DFT results

compound  symmetry  theory  highest phonon frequency [cm-1]  highest longitudinal phonon frequency at gamma [cm-1]  mean phonon frequency [cm-1]  Debye temperature of the mean phonon frequency [K]  widest phonon gap [cm-1]  zero point energy [meV/atom]
orthorhombic Br5K2Pr  Pnma  r2SCAN+rVV10  191  191  100  193  0  18.7